DFT results

## Mn3C2 (space group R-3c)
PET-OMat-S (machine-learned potential) results
elastic constant C44: 109.7 GPa
Hill-averaged Poisson ratio: 0.296
longitudinal wave velocity of the polycrystalline aggregate: 6.829 km/s
polycrystalline transverse sound velocity: 3.674 km/s
Debye temperature (elastic): 580.1 K

## Hf5In (space group P4/mmm)
PET-OMat-S (machine-learned potential) results
elastic constant C44: 60.14 GPa
Hill-averaged Poisson ratio: 0.326
longitudinal wave velocity of the polycrystalline aggregate: 3.290 km/s
polycrystalline transverse sound velocity: 1.671 km/s
Debye temperature (elastic): 197.8 K

## LiBrF4 (space group I-4)
SevenNet-l3i5 (machine-learned potential) results
elastic constant C44: 1.78 GPa
Hill-averaged Poisson ratio: 0.162

## Cu2Ag3 (space group P4mm)
PET-MAD-S 1.6 (machine-learned potential) results
elastic constant C44: 54.56 GPa
Hill-averaged Poisson ratio: 0.354
longitudinal wave velocity of the polycrystalline aggregate: 3.808 km/s
polycrystalline transverse sound velocity: 1.812 km/s
Debye temperature (elastic): 246.1 K

## Au3Pd3Mg (space group P6_3/m)
EAM (force field) results
elastic constant C44: 24.55 GPa
Hill-averaged Poisson ratio: 0.405
longitudinal wave velocity of the polycrystalline aggregate: 3.807 km/s
polycrystalline transverse sound velocity: 1.523 km/s
Debye temperature (elastic): 202.1 K

## Ti3Nb2Ru5 (space group P4/mmm)
PET-OMat-S (machine-learned potential) results
elastic constant C44: 86.16 GPa
Hill-averaged Poisson ratio: 0.323
longitudinal wave velocity of the polycrystalline aggregate: 6.011 km/s
polycrystalline transverse sound velocity: 3.075 km/s
Debye temperature (elastic): 414.3 K

## Ti4Fe (space group I4/m)
MACE-MPA-0 (machine-learned potential) results
elastic constant C44: 35.73 GPa
Hill-averaged Poisson ratio: 0.376
longitudinal wave velocity of the polycrystalline aggregate: 5.781 km/s
polycrystalline transverse sound velocity: 2.575 km/s
Debye temperature (elastic): 348.6 K

## W3IrPtAl3 (space group P3)
PET-OMAD-S (machine-learned potential) results
elastic constant C44: 111.5 GPa
highest zone-center phonon frequency of the computed cell: 495.2 cm-1
Hill-averaged Poisson ratio: 0.332
longitudinal wave velocity of the polycrystalline aggregate: 4.880 km/s
polycrystalline transverse sound velocity: 2.448 km/s
Debye temperature (elastic): 332.1 K

## Pt2Ag3 (space group I4/mmm)
EAM (force field) results
elastic constant C44: 57.49 GPa
Hill-averaged Poisson ratio: 0.357
longitudinal wave velocity of the polycrystalline aggregate: 3.752 km/s
polycrystalline transverse sound velocity: 1.770 km/s
Debye temperature (elastic): 237.0 K

## Ni3Pd2Co3 (space group R3m)
PET-OMat-S (machine-learned potential) results
elastic constant C44: 69.19 GPa
Hill-averaged Poisson ratio: 0.304
longitudinal wave velocity of the polycrystalline aggregate: 5.531 km/s
polycrystalline transverse sound velocity: 2.933 km/s
Debye temperature (elastic): 424.9 K

## Mg4NiCu (space group P4/mcc)
MACE-MPA-0 (machine-learned potential) results
elastic constant C44: 26.17 GPa
Hill-averaged Poisson ratio: 0.319
longitudinal wave velocity of the polycrystalline aggregate: 4.941 km/s
polycrystalline transverse sound velocity: 2.546 km/s
Debye temperature (elastic): 324.8 K

## NiPt5GeSi2 (space group I-4m2)
PET-OMat-S (machine-learned potential) results
elastic constant C44: 49.44 GPa
Hill-averaged Poisson ratio: 0.366
longitudinal wave velocity of the polycrystalline aggregate: 4.252 km/s
polycrystalline transverse sound velocity: 1.955 km/s
Debye temperature (elastic): 261.7 K

## Ru4NbTa3 (space group P4/mmm)
MACE-MPA-0 (machine-learned potential) results
elastic constant C44: 43.91 GPa
Hill-averaged Poisson ratio: 0.357

## TaNb2CrN2 (space group P4/nmm)
MACE-MPA-0 (machine-learned potential) results
elastic constant C44: 88.09 GPa
Hill-averaged Poisson ratio: 0.341
longitudinal wave velocity of the polycrystalline aggregate: 6.527 km/s
polycrystalline transverse sound velocity: 3.208 km/s
Debye temperature (elastic): 464.4 K

## Ag2PdSn (space group P-6m2)
PET-OMAD-S (machine-learned potential) results
elastic constant C44: 12.23 GPa
Hill-averaged Poisson ratio: 0.417

## NiVLaP2 (space group I-4m2)
PET-OMat-S (machine-learned potential) results
elastic constant C44: 45.22 GPa
Hill-averaged Poisson ratio: 0.305
longitudinal wave velocity of the polycrystalline aggregate: 5.131 km/s
polycrystalline transverse sound velocity: 2.717 km/s
Debye temperature (elastic): 349.7 K